DFT results

the step in which adsorbed HCOOH and adsorbed F react to give adsorbed HCOO and adsorbed HF on Mo(111) was studied in rev-vdW-DF2, where its O-H distance in the transition state (breaking bond) equals 1.21 Å, its H-F distance in the transition state (forming bond) equals 1.17 Å, its magnitude of the transition state's imaginary frequency (rigid slab) equals 282 cm-1, its net Bader charge on the adsorbate in the transition state equals -1.03 e and its zero-point correction to the forward barrier equals -0.06 eV.
Within rev-vdW-DF2, the surface reaction CFCOH_ads → CFCO_ads + H_ads on single-crystal Cu(111) is found to have a O-H distance in the transition state (breaking bond) of 1.45 Å, a magnitude of the transition state's imaginary frequency (rigid slab) of 1484 cm-1, a net Bader charge on the adsorbate in the transition state of -0.84 e and a zero-point correction to the forward barrier of -0.23 eV.
Within rev-vdW-DF2, acac_ad + H<sub>2</sub>O_ad → Hacac_ad + OH_ad on the (211) surface of Ir (Hacac: acetylacetone (enol), acac: acetylacetonate) is found to have a O-H distance in the transition state (breaking bond) of 1.27 Å, a O-H distance in the transition state (forming bond) of 1.16 Å, a magnitude of the transition state's imaginary frequency (rigid slab) of 343 cm-1, a net Bader charge on the adsorbate in the transition state of -0.41 e and a zero-point correction to the forward barrier of -0.06 eV.
Within rev-vdW-DF2, the step in which adsorbed CH<sub>3</sub>CH<sub>2</sub>OH and adsorbed Cl react to give adsorbed CH<sub>3</sub>CH<sub>2</sub>O and adsorbed HCl on Rh(111) (remark: a lower path, on which other bonds change too, may exist) is found to have a O-H distance in the transition state (breaking bond) of 2.78 Å, a H-Cl distance in the transition state (forming bond) of 1.32 Å, a magnitude of the transition state's imaginary frequency (rigid slab) of 183 cm-1, a net Bader charge on the adsorbate in the transition state of -0.40 e and a zero-point correction to the forward barrier of -0.23 eV.
the reaction H2O* → OH* + H* on Ru(10-15) was studied in rev-vdW-DF2, where its O-H distance in the transition state (breaking bond) equals 1.33 Å, its magnitude of the transition state's imaginary frequency (rigid slab) equals 1314 cm-1, its net Bader charge on the adsorbate in the transition state equals -0.33 e and its zero-point correction to the forward barrier equals -0.21 eV.
the reaction CHOH* → HCO* + H* on Si-terminated CoSi2(111) was studied in rev-vdW-DF2, where its O-H distance in the transition state (breaking bond) equals 1.35 Å, its magnitude of the transition state's imaginary frequency (rigid slab) equals 1234 cm-1, its net Bader charge on the adsorbate in the transition state equals -0.57 e and its zero-point correction to the forward barrier equals -0.19 eV.
Within rev-vdW-DF2, the step H<sub>2</sub>O* + Cl* → HCl* + OH* on the Al-terminated (001) facet of the θ phase of CuAl<sub>2</sub> is found to have a O-H distance in the transition state (breaking bond) of 1.31 Å, a H-Cl distance in the transition state (forming bond) of 1.49 Å, a magnitude of the transition state's imaginary frequency (rigid slab) of 216 cm-1, a net Bader charge on the adsorbate in the transition state of -1.03 e and a zero-point correction to the forward barrier of -0.12 eV.
the reaction HCOOH* + F* → HCOO* + HF* on W(110) was studied in rev-vdW-DF2, where its O-H distance in the transition state (breaking bond) equals 1.20 Å, its H-F distance in the transition state (forming bond) equals 1.19 Å, its magnitude of the transition state's imaginary frequency (rigid slab) equals 502 cm-1, its net Bader charge on the adsorbate in the transition state equals -1.70 e and its zero-point correction to the forward barrier equals -0.13 eV.
Within rev-vdW-DF2, OH_ad → H_ad + O_ad on MoSi<sub>2</sub>(10-11) (hexagonal, Si termination) is found to have a O-H distance in the transition state (breaking bond) of 1.44 Å, a magnitude of the transition state's imaginary frequency (rigid slab) of 1388 cm-1, a net Bader charge on the adsorbate in the transition state of -1.25 e and a zero-point correction to the forward barrier of -0.20 eV.
Within rev-vdW-DF2, the dissociation of adsorbed OH into adsorbed H and O on Si-terminated tetragonal WSi<sub>2</sub>(112) (remark: the surface itself rearranges) is found to have a O-H distance in the transition state (breaking bond) of 1.28 Å, a magnitude of the transition state's imaginary frequency (rigid slab) of 1468 cm-1, a net Bader charge on the adsorbate in the transition state of -1.26 e and a zero-point correction to the forward barrier of -0.16 eV.
Within rev-vdW-DF2, the conversion of H<sub>2</sub>O* and O* into 2 OH* on Al<sub>3</sub>Sc(111) terminated by both aluminum and scandium is found to have a O-H distance in the transition state (breaking bond) of 1.32 Å, a H-O distance in the transition state (forming bond) of 1.13 Å, a magnitude of the transition state's imaginary frequency (rigid slab) of 506 cm-1, a net Bader charge on the adsorbate in the transition state of -1.67 e and a zero-point correction to the forward barrier of -0.11 eV.
the formation of MoO(NH<sub>3</sub>)* and H* from Mo(NH<sub>3</sub>)(OH)* on the Mo/N-terminated β-Mo<sub>2</sub>N(001) slab was studied in rev-vdW-DF2, where its O-H distance in the transition state (breaking bond) equals 1.34 Å, its magnitude of the transition state's imaginary frequency (rigid slab) equals 1275 cm-1, its net Bader charge on the adsorbate in the transition state equals 0.15 e and its zero-point correction to the forward barrier equals -0.14 eV.
Within rev-vdW-DF2, OH* + * → H* + O* on Si-terminated Mo<sub>5</sub>Si<sub>3</sub>(110), with * a surface site is found to have a O-H distance in the transition state (breaking bond) of 1.36 Å, a magnitude of the transition state's imaginary frequency (rigid slab) of 1313 cm-1, a net Bader charge on the adsorbate in the transition state of -1.03 e and a zero-point correction to the forward barrier of -0.17 eV.
Within rev-vdW-DF2, iPr-amd* + H<sub>2</sub>O* → HiPr-amd* + OH* on the Co(0001) surface (HiPr-amd: N,N'-diisopropylacetamidine, iPr-amd: N,N'-diisopropylacetamidinate) is found to have a O-H distance in the transition state (breaking bond) of 1.10 Å, a N-H distance in the transition state (forming bond) of 1.45 Å, a magnitude of the transition state's imaginary frequency (rigid slab) of 125 cm-1, a net Bader charge on the adsorbate in the transition state of -0.56 e and a zero-point correction to the forward barrier of -0.07 eV.